| Compound | Space group | System | Functional | Remark | Result |
|---|---|---|---|---|---|
| N3 Nb4 | I4/mmm | magnesium impurity atoms dissolved, rich limits set by the pure elements or spontaneous vacancies, ignoring other compounds | PBEsol on r2SCAN geometries | the same calculation in r2SCAN missed its lab check | equilibrium activation energy of diffusion by Nb vacancies, from its most stable site (Nb-rich) 5.63 eV; equilibrium activation energy of diffusion by Nb vacancies, from its most stable site (N-rich) 3.59 eV |
| the reaction SiHCl3* → SiCl3* + H* on Rh(100) | - | - | rev-vdW-DF2 | this method missed its lab check; it probably has a faster way to split; the saddle is mainly another motion than the bond's breaking | activation barrier from the adsorbed reactant 0.12 eV; energy of the transition state relative to the gas-phase reactant -0.50 eV |
| hydroxylated bixbyite In2O3(111), with 3.4 bridging OH per nm² | - | reaction O-Ga(NMe2)2* + H2O → O-Ga(NMe2)(OH)* + HNMe2 (co-reactant's ligand exchange; following O-H* + Ga(NMe2)3 → O-Ga(NMe2)2* + HNMe2; the grafted Ga is bonded to two O of the surface), 1.78 nm² cell | transition-state theory on rev-vdW-DF2//r2SCAN+rVV10 | r2SCAN+rVV10 missed its lab check on barriers; a higher saddle may lie on the way; the barrier may be largely the molecule's release from another site | log10 of the rate of crossing the barrier in s⁻¹ (from the gas at 1 Torr, per free site, 300 °C) -0.9; log10 of the rate of crossing the barrier in s⁻¹ (from the gas at 1 Torr, per free site, 400 °C) -0.3; log10 of the rate constant of crossing the barrier in s⁻¹ (from the adsorbed state, 100 °C) -5.5; log10 of the rate constant of crossing the barrier in s⁻¹ (from the adsorbed state, 200 °C) -1.6; log10 of the rate constant of crossing the barrier in s⁻¹ (from the adsorbed state, 300 °C) 1.0; log10 of the rate constant of crossing the barrier in s⁻¹ (from the adsorbed state, 400 °C) 2.9 |
| intragranular diffusion of Ti in bulk Mo | - | - | RPBE | the same calculation in r2SCAN missed its lab check | energy of the substitutional Ti above the most stable state of Ti there 0.00 eV; energy of the pair of substitutional Ti and a vacancy on Mo sites above the most stable state of Ti there 2.77 eV |
| amorphous In-Ga-Zn oxide (In:Ga:Zn = 3:2:1) | - | In atom (neighbours O at 2.05, 2.11, 2.11, 2.22 and 2.26 Å; nearest metal Ga at 2.91 Å; 2.28 Å from the defect) at an O vacancy (charge +2; the missing O was bonded to 1 In and 2 Ga; nearest metals In at 2.3 Å, Ga at 2.3 Å, Ga at 2.4 Å, In at 2.9 Å and In at 3.4 Å) | LAK ΔSCF on r2SCAN geometries | not checked against measurements; a learned potential made the glass; includes a lasting rearrangement of the glass; without the cell's charged background, about 0.2 eV higher per unit of positive charge | core-level In 3d binding-energy shift (relative to its element's mean in the defect-free film) 0.50 eV |
| reaction Ta(Cp)* → Ta(cyclo[CCHCHCHCH])* + H* on Si-terminated TaSi2(10-12) precovered with 11.8 Si per nm² | - | 1.53 nm² cell | harmonic transition-state theory on r2SCAN+rVV10//rev-vdW-DF2 | the same calculation in rev-vdW-DF2 missed its lab check on clean surfaces' barriers | log10 of the forward rate constant in s⁻¹ (200 °C) -9.1; log10 of the forward rate constant in s⁻¹ (300 °C) -5.2; log10 of the forward rate constant in s⁻¹ (400 °C) -2.5; log10 of the backward rate constant in s⁻¹ (300 °C, per site at unit coverages) -4.3 |
| α-aluminum(III) oxide | - | tantalum dopant on an aluminum site (Ta$_{\mathrm{Al}}$), charge -1, spin 3/2, about C3 symmetry, nucleus: Ta with 6 O at 2.11 to 2.16 Å, part of the defect and with the most spin | DFT-HSE06 | transition-metal guests' couplings missed their lab check; much of the isotropic part may be the PAW potential's error; the PAW potential made test molecules' isotropic parts too large; the orbital term is left out, and may be large; the isotropic part lacks core polarization; in a test radical the isotropic part was over 25% off the all-electron value | principal ¹⁸¹Ta hyperfine value (smallest in size) -443 MHz; principal ¹⁸¹Ta hyperfine value (middle in size) -443 MHz; principal ¹⁸¹Ta hyperfine value (largest in size) -444 MHz |
| gas-phase reaction between Ta(CH$_{3}$)$_{3}$Cl$_{2}$ and CH$_{3}$ yielding Ta(CH$_{2}$)(CH$_{3}$)$_{2}$Cl$_{2}$ and CH$_{4}$ by abstraction | - | - | r2SCAN-D4//ωB97X-D3(BJ) | the same calculation in ωB97M-V missed its lab check on activation energies | activation enthalpy at 298 K (from separated reactants, doublet path) 24.1 kJ/mol |
| rutile-type TiO$_{2}$–ZrO$_{2}$ superlattice with (101) interfaces | - | 1 and 3 cation planes in turn, stress-free, space group Pc, the ideal rutile cell's axes, single domain at 0 K and fixed strain | r2SCAN+rVV10 with PBEsol's Born charges and ε∞ | this method missed its lab check; the cell is polar, so this may be a frozen ferroelectric's response; undoped rutile TiO2 comes out much too soft | permittivity between fields of ±1 MV/cm (normal to the layers) 42.7; polarization induced by 1 MV/cm (normal to the layers, in the stiffer sense) 3.68 μC/cm²; energy density stored at 1 MV/cm (normal to the layers, in the stiffer sense) 1.84 J/cm³; polarization induced by 1 MV/cm (normal to the layers, in the softer sense) 3.70 μC/cm²; energy density stored at 1 MV/cm (normal to the layers, in the softer sense) 1.84 J/cm³ |
| cubic diamond (carbon) | - | carbon self-interstitial (C$_{\mathrm{i}}$), charge -2, Cs symmetry, local vibrational mode: the 2nd highest of 3 found about its light atoms | HSE06 at r2SCAN's lattice | the structure may be metastable in r2SCAN | harmonic wavenumber 1618 cm-1 |
| Pca2₁ ZrO$_{2}$ with 6.25% La on cation sites, compensated by vacancies on 1.56% of O sites | - | (001) film at -1% biaxial strain, one quasi-random Zr30La2O63 cell, uniform polarization reversal with the polar and spacer layers swapping roles | HSE06 on r2SCAN+rVV10 geometries | not checked against measurements | switching barrier 35.2 meV per formula unit |
| SnS-type Janus monolayer Ge$_{2}$SSe having Ge–S atoms on the top face and Ge–Se atoms on the bottom face | - | in a form with the polar displacement turned along the zigzag axis, on the polar form's lattice | DFT (LDA) | not checked against measurements | energy relative to the polar form 51.52 meV per 4-atom cell |
| amorphous silicon oxycarbide with 9% C and no H (modelled as Si42C10O64) | - | reaction Si-O + H2S → Si-SH + H-O of one molecule with one Si-O bond, at one 1.66 Å bond picked as typical, with the attacked Si bonded to 3 O and 1 C, and the leaving O to 2 Si at an angle of 129° to the bond | r2SCAN on r2SCAN+rVV10 geometries | barely checked against measurements; the glass is a bond-switching model; probably about 0.2 eV too low, to judge by coupled cluster on molecules; a higher saddle may lie on the way | transition-state energy (relative to the free gas and the empty glass) 2.73 eV; activation barrier (from the molecule's lowest state beside the bond) 2.84 eV |
| reaction Ni(tmeda)Cl$_{2}$* + Al(C$_{2}$H$_{5}$)$_{2}$* → Ni(tmeda)Cl* + Al(C$_{2}$H$_{5}$)$_{2}$Cl* on Al-terminated Ni$_{2}$Al$_{3}$(10$\bar{1}$1) | - | tmeda: tetramethylethylenediamine | RPBE//rev-vdW-DF2 | this method puts whole depositions too far uphill | reaction energy (each species adsorbed separately) -0.68 eV |
| gas-phase ligand exchange Ir(acac)(cod) + SiH(CH3)3 → IrH(cod) + Si(CH3)3(OC(CH3)(CHC(CH3)(O))) | - | acac: acetylacetonate, cod: 1,5-cyclooctadiene | ωB97M-V//ωB97X-D3(BJ) | not checked against measurements | reaction enthalpy at 298 K 141.4 kJ/mol; Gibbs energy of reaction at 100 °C and 1 bar 124.9 kJ/mol; Gibbs energy of reaction at 200 °C and 1 bar 120.8 kJ/mol; Gibbs energy of reaction at 300 °C and 1 bar 116.7 kJ/mol; Gibbs energy of reaction at 400 °C and 1 bar 112.6 kJ/mol |
| aqueous-phase [Cu(H$_{2}$PO$_{2}$)(H$_{2}$O)$_{2}$] | - | distorted T-shaped, singlet, ligand bound by 1 O; ligand, in any protonation state: hypophosphite | B3LYP-D4/C-PCM with no outer waters | - | bond length from Cu to the ligand's O 1.912 Å; shortest bond length from Cu to water 1.971 Å; longest bond length from Cu to water 2.356 Å |
| β-Si3N4(0001) with 6.0 NH2 and 6.0 NH per nm² | - | reaction N-Si(NCO)3* + NH3 → N-Si(NCO)2(NH2)* + HNCO (co-reactant's ligand exchange; following N-H* + Si(NCO)4 → N-Si(NCO)3* + HNCO; the grafted Si is bonded to one NH of the surface), 1.50 nm² cell | RPBE//r2SCAN+rVV10 | not checked against measurements | adsorption energy before reaction (negative if bound) 0.23 eV; reaction energy (from the separated reactants to the separated products, at the best site found) 0.22 eV |
| an N vacancy near the interface of Si3N4 on the polar faces of GaN | - | 3.4 Å into the amorphous Si3N4 from interface 1, the Ga face, (0001), of GaN against Si3N4 | DFT-r2SCAN | one site in one model; the same calculation in HSE06 missed its lab check | transition level above valence band of GaN (+1/0) 2.10 eV |
| dissociation of adsorbed TaF into adsorbed Ta and F on Al-terminated Al$_{3}$Ta(110) precovered with 8.6 F per nm² | - | 1.4 nm² cell | rev-vdW-DF2 | this method missed its lab check on clean surfaces' barriers; the barrier may be too high, as the path starts above the reactants' lowest state; the saddle has no imaginary mode on a rigid slab; the surface itself rearranges; the layer rearranges into a higher form than its reference, and a lower one may exist | energy of the transition state less that on the clean surface, both relative to the gas 1.81 eV |
| Sb_5 on O-terminated TiN(111), O filling every site of the next N layer | - | unreacted with the surface | DFT-PBEsol | the same calculation in r2SCAN+rVV10 missed its lab check; an idealized termination; the flat form isn't level | energy of the heaped or upright form less the flat-lying form -1.69 eV |
| SrTiO$_{3}$ with an amorphous structure | - | reaction Sr-O + HF → Sr-F + H-O of one molecule with one Sr-O bond, at one 2.66 Å bond picked as typical, with the attacked Sr bonded to 6 O, and the leaving O to 1 Ti and 3 Sr at angles of 96°, 98° and 107° to the bond | rev-vdW-DF2 on r2SCAN+rVV10 geometries | the same calculation in r2SCAN+rVV10 missed its lab check on reaction energies; a learned potential made the glass; other bonds change too; the search is unsure in glasses with a metal; the molecule falls apart with no barrier | reaction energy (from the free gas and the empty glass, negative if favourable) -0.82 eV |
| InP (indium monophosphide) | - | complex of a phosphorus antisite on the indium site and a phosphorus antisite on the indium site (P$_{\mathrm{In}}$–P$_{\mathrm{In}}$), charge 0, atom: P with 4 P at 2.25 to 2.82 Å, part of the defect | r2SCAN ΔSCF | such values missed their lab check, which had only other elements; one k-point can split like atoms by about 0.3 eV | core-level P 2p binding-energy shift (relative to the perfect crystal) 1.83 eV; initial-state part of the P 2p shift (relative to the perfect crystal) 1.62 eV; final-state (screening) part of the P 2p shift (relative to the perfect crystal) 0.21 eV |
| gaseous Ir(SiH3) | - | name: (silyl)iridium | binary-encounter-Bethe (BEB) theory on G0W0 levels//ωB97X-D3(BJ) | not checked against measurements | total electron-impact ionization cross section at 70 eV 12.9 Å²; total electron-impact ionization cross section at 100 eV 12.1 Å²; total electron-impact ionization cross section at 200 eV 9.22 Å²; total electron-impact ionization cross section at 500 eV 5.28 Å²; total electron-impact ionization cross section at 1000 eV 3.17 Å² |
| reduced-density amorphous InGaZnO$_{4}$ (ρ = 5.53 g cm⁻³) | - | O atom (neighbours In at 2.07 Å (which has 4 O), In at 2.13 Å (5 O), In at 2.13 Å (5 O); 2.58 Å from the defect) at an O vacancy with one H 3.2 Å away (charge 0; as H on metal; the missing O was bonded to 3 In and 1 Ga; the metals nearest to the vacant site are In at 1.9 Å, Zn at 2.1 Å, In at 2.3 Å, Ga at 3.0 Å and Ga at 3.5 Å) | DFT-r2SCAN | not checked against measurements; a learned potential made the glass; this form is never the stable one in HSE06 | isotropic ¹⁷O hyperfine coupling -94.0 MHz; principal ¹⁷O hyperfine value (smallest in size) -83.0 MHz; principal ¹⁷O hyperfine value (middle in size) -84.0 MHz; principal ¹⁷O hyperfine value (largest in size) -115 MHz |
| amorphous SiO2 with 4.1 OH per nm² | - | band of the C-C stretch of CH bonded to two C and Ru (the lower in wavenumber of 2 such; one mode per cell) at the reacting site before the step O-H* + O-Ru(C5H5)* → (O)2Ru* + CpH (earlier: RuCp2 binds at O-H and loses Cp as CpH), 1.5 nm² cell | DFT-PBEsol | not checked against measurements; one small patch, and a learned potential made the glass | infrared intensity (per cell, field normal to the surface) 0.0 km/mol |
| the reaction Si3H8* → SiH3SiH2* + SiH3* on Ni-terminated δ-Ni2Si(100) (axes b < a < c) precovered with 5.7 Cl per nm² | - | 1.05 nm² cell | RPBE//rev-vdW-DF2 | the layer rearranges into a higher form than its reference, and a lower one may exist; an adsorbate has partly split; only an estimate, as no saddle converged | reverse activation barrier from the separately adsorbed products 1.83 eV |
| Si-N cleavage reaction in the SiN_x wet etch by aqueous H$_{3}$PO$_{4}$ (model cluster Si(NH$_{2}$)$_{2}$(OH)-NHSiH$_{3}$) | - | 6 further explicit waters, etchant at 1 mol/L, associative path | PBE0-D3(BJ)/SMD//B3LYP-D4 | this method missed its lab check; probably overstates the barrier, as another protonated group would leave first; another path, with a much lower barrier, may be taken instead; ωB97M-V's Si-N barriers are far below those from measured etch rates | Gibbs energy barrier at 25 °C (largest rise from the reactants or any minimum reached first) 48.2 kJ/mol; log10 of the Eyring rate per bond in s⁻¹ (25 °C, 1 mol/L of etchant) 4.4 |
| C$_{2}$H$_{5}$ adlayer on the Al/Cu-terminated (001) surface of η2-CuAl (axis setting b < c < a) | - | 1.23 nm² cell | optB88-vdW//rev-vdW-DF2 | not checked against measurements | mean formation energy per adsorbate (0.8 per nm², against CH4(g) and H2(g)) 0.54 eV; mean formation energy per adsorbate (2.4 per nm², against CH4(g) and H2(g)) 0.59 eV; mean formation energy per adsorbate (3.2 per nm², against CH4(g) and H2(g)) 0.59 eV; mean formation energy per adsorbate (4.1 per nm², against CH4(g) and H2(g)) 0.60 eV; mean formation energy per adsorbate (4.9 per nm², against CH4(g) and H2(g)) 0.69 eV; mean formation energy per adsorbate (5.7 per nm², against CH4(g) and H2(g)) 0.77 eV |
| the reaction IrH(PF3)4* → Ir(PF3)4* + H* on Ir(111) precovered with 5.6 CO per nm² | - | 1.61 nm² cell | RPBE//rev-vdW-DF2 | the barrier may be too high, as the path starts above the reactants' lowest state | energy of the transition state relative to the gas-phase reactant 3.45 eV |
| MgO (magnesium monoxide) | - | carbon dopant on an oxygen site (C$_{\mathrm{O}}$), net spin 1 μB at charge -1 and 0 μB at charge -2 | DFT-HSE06 | such energies were too low in their lab check | vertical emission energy if radiative (electron capture at charge -1) 0.54 eV; vertical photoionization energy (electron release from charge -2) 2.82 eV; vertical emission energy if radiative (hole capture at charge -2) 3.71 eV; vertical photoionization energy (hole release from charge -1) 6.00 eV |
| aqueous-phase hydrolysis of the Al-N linkage by water in the AlF$_{2}$(H$_{2}$O)-NHAl(OH)$_{2}$(H$_{2}$O) cluster representing AlN | - | 3 further explicit waters, in pure water, hydrolysis | ωB97M-V/SMD//B3LYP-D4 | this method missed its lab check; includes the metal's uptake of water; the metal may hold too few waters; forms with a further bridge, which can be much lower, were left out | Gibbs energy of the reactant complex relative to the separated reactants (25 °C) -23.0 kJ/mol; Gibbs energy of the transition state relative to the separated reactants (Al-N breaks, 25 °C) 39.0 kJ/mol; Gibbs energy of the product complex relative to the separated reactants (25 °C) -59.4 kJ/mol |
| LaF$_{3}$(0001) | - | ligand transfer F* + AlH(CH3)2 → H* + AlF(CH3)2, which hands H to a top La atom (originally bonded to 9 F), 1.33 nm² cell | ωB97M-V//r2SCAN+rVV10 | not checked against measurements; a ligand lies under the surface in that form | reaction energy (from the separated reactants to the separated products, in the surface's lowest form found) 0.39 eV |